DFT results

Q: What does r²SCAN give for KSiBS4 (I222)?
A: The density is 2.06 g/cm³, the energy above competing phases is -8 meV/atom and the cohesive energy is 4.28 eV/atom.